Computed values

Calculations on Cr on Al's site in Al2SbAs (P-4m2) (an ordered alloy) with r²SCAN+rVV10 with HSE06 band edges (remark: this method missed its lab check) yield a max. stable charge state q of 1 e and a lower end of the stable charge-state range of -1 e.
With LC-ωPBE-D3(BJ)/SMD//B3LYP-D4, we obtain for the aqueous oxidation of the Si-P bond of SiH2(OH)-PH2 (a cluster model of phosphorus-doped silicon) by H2O2 with HCl (3 further explicit waters, etchant at 1 mol/L, its parts already together, multistep oxidation) (remark: this method missed its lab check) a Gibbs free energy of activation ΔG‡ at 25 °C for the greatest climb from the reactants or any previously reached minimum of 113.5 kJ mol⁻¹ and a base-10 logarithm of the per-bond Eyring rate in s⁻¹ at 25 °C and a pre-associated etchant concentration of 1 mol L⁻¹ of -7.1.
With PBE0-D3(BJ) on r²SCAN+rVV10 geometries, we obtain for the reaction Si-C + H2S → Si-SH + H-C of one molecule with one Si-C bond in OSG (SiCOH) with a Si-CH$_{2}$-Si to Si-O-Si ratio of 1:3 (Si$_{32}$C$_{16}$O$_{48}$H$_{32}$ cell) (at one 1.87 Å bond picked for a low transition state, with the attacked Si bonded to 2 O and 2 C, and the leaving C to 2 H and 2 Si at angles of 109°, 110° and 111° to the bond) (remark: the same calculation in r2SCAN+rVV10 missed its lab check on reaction energies; the glass is a bond-switching model) a reaction energy ΔE referenced to the isolated molecule and the bare glass, negative if favorable of 0.31 eV.
Calculations on CH$_{2}$CHCC on Si/Ti-terminated Ti$_{5}$Si$_{3}$(0001) with rev-vdW-DF2 (remark: the program warned about an electronic state) yield a q$_{Bader}$(ads) of -2.03 e, a ΔWF on adsorption, 1.44 nm² per adsorbate of -0.11 eV and a top harmonic vibrational frequency of the adsorbed species of 3131 cm-1.
With binary-encounter-Bethe (BEB) theory on G0W0 levels//ωB97X-D3(BJ), we obtain for gaseous InH(OMe)2 (name: hydridodimethoxoindium) (remark: not checked against measurements) an electron energy at the ionization cross section maximum of 82 eV.
Calculations on an O atom (bonded to 3 In and 1 Zn; 3.05 Å from the defect) at interstitial H (charge -1; as H on metal; nearest metals Zn at 1.7 Å, In at 1.8 Å, In at 2.6 Å, In at 3.3 Å and Ga at 3.7 Å) in amorphous 3:2:1 indium-gallium-zinc oxide with HSE06 on r²SCAN geometries (remark: such values missed their lab check; a learned potential made the glass; usually not the lowest form at this charge) yield a ¹⁷O QCC (C_Q) of -1.09 MHz.
Calculations on an O atom (bonded to 1 In and 3 Ga; 3.92 Å from the defect) at an O vacancy holding one H (charge -1; as H on metal; the missing O was bonded to 1 In and 2 Ga; nearest metals Ga at 1.7 Å, In at 1.9 Å, Ga at 2.1 Å, Ga at 3.1 Å and Ga at 3.6 Å) in non-crystalline In-Ga oxide of metal composition In:Ga = 1:5 with HSE06 on r²SCAN geometries (remark: such values missed their lab check; a learned potential made the glass; metals trap two of the electrons, and in HSE06 such forms are almost never as stable as charge +1) yield a ¹⁷O QCC (C_Q) of -2.42 MHz.
With PBEsol on HSE06 geometries, we obtain for Hf on Si's site next to Hf on Si's site in alpha-quartz SiO2 (P3221) (charge +1, spin 1/2, about C1 symmetry, nucleus: Si with 4 O at 1.61 Å, 4.22 Å from the atom with the most spin) a local spin population from Voronoi analysis of 0.000 electrons.
Calculations on the reaction H(surface) + 1/2 F2(g) → F(surface) + 1/2 H2(g) on (2×1)-reconstructed Ge(100) with one H on every dimer atom after H→F exchange of 6.3 per nm² (1.28 nm² cell) with HSE06//r²SCAN+rVV10 (remark: r2SCAN+rVV10 missed its lab check on metals) yield an average reaction energy from zero to this coverage of -2.99 eV.
Calculations on the oxidation of the Ge–Si bond in the SiGe cluster model Ge(OH)$_{2}$F-SiH$_{3}$ by HO$_{2}$⁻ in water (3 further explicit waters, etchant at 1 mol/L, multistep oxidation) with PBE0-D3(BJ)/SMD//B3LYP-D4 (remark: this method missed its lab check) yield a Gibbs energy of the second transition state relative to the separated reactants (Si-O forms and Ge-O breaks, 25 °C) of 12.9 kJ/mol and a Gibbs energy of the third transition state relative to the separated reactants (Ge-O forms, Ge-Si breaks, O-O breaks and H transfer, 25 °C) of -2.9 kJ/mol.
Calculations on an adatom of N on free-standing monolayer WSi2N4 with HSE06 (remark: not checked against measurements) yield a neutral defect formation energy referenced to N$_{2}$ gas of 4.89 eV.
Calculations on tetragonal (P42/nmc) ZrO2 with La on 12.5% of the cation sites and Mo on 6.25% of the cation sites (stress-free, one quasi-random Zr26La4Mo2O64 cell) with HSE06 (remark: the same calculation in r2SCAN+rVV10 missed its lab check; the tetragonal cell is distorted, and is tetragonal only on average) yield an ε$_{r}$^S (static, mean) of 34.3, a minimum principal value of the static relative permittivity tensor at fixed strain of 22.5, a middle principal static relative permittivity at fixed strain of 38.0 and a maximum principal value of the clamped static dielectric tensor (constant strain) of 42.4.
With RPBE//r²SCAN+rVV10, we obtain for the etch reaction GaF3(s) + 2 CH3SH(g) → GaF(SCH3)2(g) + 2 HF(g) of bulk GaF3 (R-3c) (remark: only r2SCAN+rVV10 has a lab check's verdict) an energy change of the overall reaction per etched atom of 0.79 eV.
Calculations on Ti diffusion in bulk Ru with PBEsol (remark: the same calculation in r2SCAN missed its lab check) yield a migration barrier of the Ti_Ru–V_Ru complex of 2.35 eV.
With r2SCAN, we obtain for an O atom (bonded to 4 Zn; 3.66 Å from the defect) at interstitial H (charge -1; as H on metal; nearest metals Ga at 1.6 Å, Zn at 2.2 Å, Ga at 2.5 Å, Zn at 2.9 Å and Zn at 3.0 Å) in non-crystalline Ga-Zn oxide of metal composition Ga:Zn = 1:1 (remark: such values missed their lab check; a learned potential made the glass; usually not the lowest form at this charge) a ¹⁷O QCC (C_Q) of 2.85 MHz and a quadrupolar asymmetry parameter η$_{Q}$ of 0.69.
Calculations on the surface-bound P atom on the Al-terminated Al$_{3}$Ti(110) slab (1.4 P atoms/nm², most stable site) with BEEF-vdW on rescaled rev-vdW-DF2 geometries (remark: the same calculation in rev-vdW-DF2 missed its lab check on pure metals) yield an adsorption energy of P relative to gas-phase PH$_{3}$ − 3/2 H$_{2}$ (negative = exothermic) of -0.95 eV.
Calculations on ZrO$_{2}$, orthorhombic Pbca, antipolar, V_O site fraction 3.12%, uncompensated (clamped to the polar phase's (111) plane at 0% biaxial strain, in its own lowest orientation, Zr32O62 cell) with PBEsol (remark: not checked against measurements) yield a total energy relative to the ferroelectric orthorhombic (Pca2_1) film of -13.4 meV per formula unit.
Calculations on MoI$_{4}$ + SiH$_{2}$Cl$_{2}$ → MoHI$_{3}$ + SiHCl$_{2}$I (gas-phase ligand exchange) with ωB97X-D3(BJ) yield a r(Mo–H) for the bond formed in the first product of 1.65 Å, a Mayer bond order (MBO) of the newly formed Mo–H bond in the first product of 0.97, a charge on Mo in the first product from Hirshfeld population analysis of 0.36 e, a distance between the newly bonded Si and I atoms in the second product of 2.40 Å, a second-product Mayer bond order for the newly created Si–I bond of 1.21 and a Hirshfeld charge on Si in the second product of 0.30 e.
Calculations on interstitial H near the SiO$_{2}$/Si(001) interface (0.6 Å into the amorphous SiO2 from interface 1, bonded to 2 Si at charge +1, bonded to 1 Si at charge -1) with HSE06 (remark: one site in one model; a metastable level; its rebonding leaves an atom further out short of a bond; this method missed its lab check; includes rebonding) yield a vertical charge transition level above the Si VBM (charge 0 → -1) of 1.10 eV, an E$_{relax}$ after vertical transition (0 → -1) of 0.31 eV and a ΔQ = (Σ m$_{i}$ ΔR_i²)^½ between charge states 0 and -1 of 7.8 amu^½ Å.
With r²SCAN ΔSCF on r²SCAN+rVV10 geometries, we obtain for an O atom (in C5H7O2; bonded to C, and to 3 La of the surface) of reacted acetylacetone (enol) (split into C5H7O2 (on La) and H (on O)) on bare hexagonal La$_{2}$O$_{3}$(0001) surface (coverage 0.83 per nm²) (remark: not checked against measurements; other products may be lower) an initial-state part of the O 1s shift (relative to O bonded to C in gaseous Hacac) of 0.38 eV.
Calculations on a Sn atom (in C4H13N2OSn; bonded to 2 N and O, and to 2 O of the surface) of the adsorbed product of the step O-Sn(NMe2)3* + H2O → O-Sn(NMe2)2(OH)* + HNMe2 (earlier: Sn(NMe2)4 binds at O-H and loses NMe2 as HNMe2) on ($\bar{1}$11)-oriented monoclinic HfO$_{2}$ after surface hydroxylation (2.3 × 10¹⁴ terminal and 2.3 × 10¹⁴ bridging OH groups/cm²) (coverage 0.76 per nm²) with r²SCAN ΔSCF on r²SCAN+rVV10 geometries (remark: its lab check passed, but had no case like this; its calibration, in a metal, may not carry over; the product may have lower forms) yield a Sn 3d5/2 BE (vs. E$_{vac}$ of the adsorbate-free surface, one-point calibration to experiment) of 491.64 eV.
Calculations on the formation of Co(CH$_{2}$CHCH)(CO)$_{3}$* and H* from Co(CH$_{2}$CHCH$_{2}$)(CO)$_{3}$* on the Co/Si-terminated CoSi(100) slab with CO preadsorbed at a surface density of 3.8 nm⁻² (1.56 nm² cell) with optB88-vdW//rev-vdW-DF2 (remark: the same calculation in rev-vdW-DF2 missed its lab check on clean surfaces' barriers) yield an activation energy from the adsorbed reactant of 1.21 eV, an E$_{a}$,rev (from separately adsorbed products) of 1.34 eV and an E$_{a}$,app (from the gas-phase reactant) of -0.96 eV.
With HSE06 on r²SCAN geometries, we obtain for an O atom (bonded to 2 In and 1 Ga at 1.81 to 2.15 Å) in amorphous 2:3:1 indium-gallium-zinc oxide (defect-free, quenched sample 8) (remark: such values missed their lab check; a learned potential made the glass) a ¹⁷O QCC (C_Q) of 5.46 MHz.
Calculations on the 2nd intermediate of Ga-As scission in GaAs wet etching (etchant HCl, water solvent, cluster model Ga(OH)$_{2}$(H$_{2}$O)-AsH$_{2}$) (3 further explicit waters, etchant at 1 mol/L, its parts already together, a path on which the metal first binds the new group; at this point: with the bond whole and a new group other than water on the metal) with B3LYP-D4/C-PCM yield a Ga–As distance to the leaving group of 2.789 Å, a Ga–Cl bond distance (new bond) of 2.242 Å and an angle between the newly formed bond and the leaving-group bond of 92 deg.